First-principles data

[ωB97X-D3(BJ)] gaseous Zr(NHMe)4⁺, doublet, cation of: tetrakis(methylamido)zirconium: minimum center–ligand bond length r(Zr–N) = 1.999 Å, longest Zr(center)–N(ligand) distance = 2.274 Å, N-Zr-N bond angle (min.) = 98 °, ∠(N–Zr–N)_max = 117 °
[PBE0-D3(BJ)] gaseous Zr(NMe2)3(hfac), hfac: hexafluoroacetylacetonato: minimum Zr-N distance from the central atom to a ligand = 2.020 Å, maximum centre–ligand Zr–N bond distance = 2.045 Å, minimum Zr-O distance from the central atom to a ligand = 2.225 Å, maximum centre–ligand Zr–O bond distance = 2.280 Å, IAO atomic charge at the Zr center = 1.43 e, net Bader charge on the Zr center = 2.45 e
[PBE0-D3(BJ)] gaseous Zr(NMe2)3(NEtMe): minimum Zr-N distance from the central atom to a ligand = 2.048 Å, maximum centre–ligand Zr–N bond distance = 2.056 Å, IAO atomic charge at the Zr center = 1.37 e, net Bader charge on the Zr center = 2.39 e
[PBE0-D3(BJ)] gaseous Zr(NMe2)2(OiPr)2: minimum Zr-N distance from the central atom to a ligand = 2.039 Å, maximum centre–ligand Zr–N bond distance = 2.050 Å, coordination bond length Zr-O, central atom to ligand = 1.938 Å, IAO atomic charge at the Zr center = 1.49 e, net Bader charge on the Zr center = 2.51 e
[PBE0-D3(BJ)] gaseous Zr(NMe2)3(StBu): minimum Zr-N distance from the central atom to a ligand = 2.019 Å, maximum centre–ligand Zr–N bond distance = 2.032 Å, coordination bond length Zr-S, central atom to ligand = 2.495 Å, IAO atomic charge at the Zr center = 1.28 e, net Bader charge on the Zr center = 2.31 e
[PBE0-D3(BJ)] gaseous Zr(NMe2)3(hmds), hmds: bis(trimethylsilyl)amido: minimum Zr-N distance from the central atom to a ligand = 2.039 Å, maximum centre–ligand Zr–N bond distance = 2.090 Å, IAO atomic charge at the Zr center = 1.40 e, net Bader charge on the Zr center = 2.40 e
[PBE0-D3(BJ)] gaseous Zr(NHMe)(NMe2)3: minimum Zr-N distance from the central atom to a ligand = 2.044 Å, maximum centre–ligand Zr–N bond distance = 2.058 Å, IAO atomic charge at the Zr center = 1.40 e, net Bader charge on the Zr center = 2.40 e